Calculated properties

With PBEsol, we obtain for a sheet of WMoSe3S (remark: doubtful) an electron affinity (EA) of 3.6 eV.

With PBE, we obtain for a (110)-oriented surface of ordered Sn$_{0.5}$Si$_{0.5}$O$_{2}$ (space group I4$_{1}$/amd, tetragonal) (9.3 Å thick film) an electron affinity (EA) of 6.1 eV.